Calculated properties

crystal; space group; system; method; result
Au2Dy2In (201); No. 127; Au-terminated, with Dy beneath; r2SCAN; Au surface-atom displacement along the outward normal, referenced to the slab center -0.21 Å
AsBeCsO4 (110); No. 33; terminated by a half layer of O, with 2 Cs beneath; r2SCAN; O surface-atom displacement along the outward normal, referenced to the slab center -0.17 Å
Li4GeO4; Cmcm; (111) surface, ending in O over Li and 2 Li; r2SCAN; O surface-atom displacement along the outward normal, referenced to the slab center 0.02 Å
double perovskite CrMn2O6Sb (101); -; O-terminated, with O and O beneath; r2SCAN+U; O surface-atom displacement along the outward normal, referenced to the slab center -0.24 Å
cinnabar-type mercury oxide (10-10); -; O-terminated, with Hg beneath; r2SCAN+rVV10; O surface-atom displacement along the outward normal, referenced to the slab center -0.08 Å
Gd2Mo3O12; P-421m; (001) surface, ending in O over Mo; r2SCAN; O surface-atom displacement along the outward normal, referenced to the slab center 0.01 Å
BaS3Y2 (10-12); No. 164; S-terminated, with Y beneath; r2SCAN; S surface-atom displacement along the outward normal, referenced to the slab center 0.09 Å
trinickel phosphide (112); No. 63; NiP-terminated, with 2 Ni beneath; r2SCAN; "P surface-atom displacement along the outward normal, referenced to the slab center -0.02 Å; Ni surface-atom displacement along the outward normal, referenced to the slab center -0.11 Å"
AgCoTe4 (001); No. 12; terminated by a half layer of Ag, with Te beneath; r2SCAN+rVV10; Ag surface-atom displacement along the outward normal, referenced to the slab center -0.26 Å
O7OsSm3 (101); No. 63; terminated by a half layer of O, with O and O beneath; r2SCAN; O surface-atom displacement along the outward normal, referenced to the slab center -0.19 Å
yttrium hydroxide sulfate (011); No. 14; terminated by O (out of SO), with O (out of YO), a half layer of H, Y (out of YO), 2 O, S (out of SO) and 2 O beneath; r2SCAN; O surface-atom displacement along the outward normal, referenced to the slab center 0.36 Å
CuLaMgSe3 (001); No. 11; Se-terminated, with MgSe beneath; r2SCAN; Se surface-atom displacement along the outward normal, referenced to the slab center 0.07 Å
Heusler Co2NbSn (110); -; Co2NbSn-terminated, with Co2NbSn beneath; r2SCAN; "Co surface-atom displacement along the outward normal, referenced to the slab center -0.17 Å; Nb surface-atom displacement along the outward normal, referenced to the slab center -0.11 Å; Sn surface-atom displacement along the outward normal, referenced to the slab center 0.30 Å"
alpha-YDS (001); -; O-terminated, with O, O and Si beneath; r2SCAN; O surface-atom displacement along the outward normal, referenced to the slab center -0.38 Å
AsPd5Sn (001); No. 123; terminated by a half layer of As, with 2 Pd beneath; r2SCAN; As surface-atom displacement along the outward normal, referenced to the slab center -0.27 Å
MnNb3S6 (0001); No. 182; terminated by a half layer of Mn, with 3 S beneath; r2SCAN; Mn surface-atom displacement along the outward normal, referenced to the slab center -0.36 Å
NiSnTe (010); No. 31; Te-terminated, with Ni beneath; r2SCAN; Te surface-atom displacement along the outward normal, referenced to the slab center 0.07 Å
Ba2CaO6Si2 (0001); No. 166; Si-terminated, with Ba beneath; r2SCAN; Si surface-atom displacement along the outward normal, referenced to the slab center -0.02 Å
Y3Ir2Ge3; Cmcm; (100) surface, ending in Y3Ir2Ge3 over Y3Ir2Ge3; r2SCAN; Ir surface-atom displacement along the outward normal, referenced to the slab center -0.05 Å
Sc6NbO12; R-3; (21-34) surface, ending in O over Sc6NbO10; r2SCAN; O surface-atom displacement along the outward normal, referenced to the slab center 0.27 Å
AlBi3O6 (110); No. 36; O-terminated, with Bi, O and Al beneath; r2SCAN; O surface-atom displacement along the outward normal, referenced to the slab center -0.40 Å
NbRhSi (001); No. 62; Nb-terminated, with Si beneath; r2SCAN; Nb surface-atom displacement along the outward normal, referenced to the slab center -0.22 Å
Co2ScSi2 (001); No. 139; terminated by a half layer of Sc, with Si beneath; r2SCAN; Sc surface-atom displacement along the outward normal, referenced to the slab center -0.47 Å
Sc2Se4Sr (001); No. 62; Se-terminated, with Sr beneath; r2SCAN+rVV10; Se surface-atom displacement along the outward normal, referenced to the slab center 0.03 Å